DFT results

At the MEAM (force field) level, CoNi3Mn4 (space group Im-3m) shows a largest normal-mode wavenumber at the simulation cell's Brillouin-zone center of 306.2 cm-1 and an enthalpy of mixing ΔH_mix from the Pm3̄m end members NiMn and CoMn of 7.316 meV/atom.

At the HSE06+D3(BJ) level, Pt4SeS5Te2 (space group P1) shows a density of states N(E) averaged over approximately EF ± 0.4 eV of 0.119 states/eV per atom.

According to DFT-HSE06, the (110) surface of V3C (space group Cmcm) (8.4 Å film) (remark: doubtful: it includes the strain energy of another functional's geometry) has a surface formation energy of 3.58 J/m^2.

At the DFT-PBEsol level, an Er-on-Sn substitution in hexagonal SnTi₂ (space group P6₃/mmc, #194) (16.7% Er) shows a spin polarisation near the Fermi level of -14.08 %, a net spin magnetization integrated over the cell of 2.376 μ_B and a maximum spin magnetic moment on a single atom of 2.525 μ_B.

At the SevenNet-l3i5 (machine-learned potential) level, V2Co5Ni (space group I4/mmm) shows an isotropic shear modulus μ (Hill approximation) of 87.53 GPa, a VRH Young's modulus of 233.2 GPa, a largest normal-mode wavenumber at the simulation cell's Brillouin-zone center of 318.0 cm-1, an enthalpy of mixing ΔH_mix from the Pm3̄m end members VCo₃ and VNi₃ of -0.506 meV/atom, a νH of 0.332 and a longitudinal wave velocity of the polycrystalline aggregate of 6.336 km s⁻¹.

According to vdW-DF-cx, tetragonal MnPd₂Te₄ (space group I4₁/amd, #141) has a density of states N(E) averaged over approximately EF ± 0.4 eV of 0.661 states/eV per atom, a spin polarisation near the Fermi level of -12.07 % and a maximum spin magnetic moment on a single atom of 3.180 μ_B.

At the r2SCAN+D3(BJ) level, neutral antisite Al on the Cu sublattice (next to 3 Al and 9 Cu) in trigonal Ag₃Al₃Cu₂ (space group P3m1, #156) (32-atom cell) shows a density of states N(E) averaged over approximately EF ± 0.4 eV of 0.299 states/eV per atom.

At the DFT-r2SCAN level, the (110) surface of MnP-type PdSn (5.0 Å film) (remark: doubtful) shows a density of states N(E) averaged over approximately EF ± 0.2 eV of 0.313 states/eV per atom.

According to DFT-HSE06, a Ge-on-Si substitution (site 2 of 3) in hexagonal Mg₉Si₅ (space group P6₃/m, #176) (1 in 10) has a ΔE_sub of -0.32 eV.

According to DFT (LDA), cubic PtTe₂ (space group Pa3̄, #205) has a calculated HOMO-LUMO gap of 0.000 eV.

At the SevenNet-0 (machine-learned potential) level, a La-on-Ba substitution in tetragonal Ba₂MgSi₄Zn₃ (space group P4̄m2, #115) (1 in 8) shows a ΔE_sub of -0.87 eV.

At the DFT-PBEsol level, the (112̄0) surface of rhombohedral F₆KP (space group R3̄, #148) (7.3 Å film) shows a CBM depth below vacuum of 1.84 eV.

At the vdW-DF-C09 level, a neutral S monovacancy (site 6 of 8) in trigonal Hf₂S₈TiZr (space group P3m1, #156) (36-atom cell) (remark: doubtful: the moment doesn't fit the electron count, so bands are partly filled on this k-mesh) shows a net spin magnetization integrated over the cell of 1.893 μ_B and a maximum spin magnetic moment on a single atom of 0.552 μ_B.

According to PBEsol+DMFT, Mg2Mo3O8 (space group P63mc) has a long-time d-shell moment in the paramagnet (maximum over sites) of 0.053 μ_B and a max. d-shell μ_inst of 1.579 μ_B.

According to DFT-r2SCAN, the (100) surface of monoclinic Ge₃SiTiW (space group C2, #5) (6.3 Å film) has a mean nearest-neighbor separation of 2.571 Å, a slab thickness between the outermost nuclei of 4.786 Å and a shortest interatomic distance of 2.475 Å.

According to DFT-r2SCAN, Fe2Pd6Ag (space group C2/m) has a density of states N(E) averaged over approximately EF ± 0.2 eV of 0.554 states/eV per atom, a spin polarisation near the Fermi level of -51.81 % and a maximum spin magnetic moment on a single atom of 3.442 μ_B.